Simulation summary

Q: What does r²SCAN give for Lu3InS in Pm-3m?
A: The E_f is -0.92 eV atom⁻¹.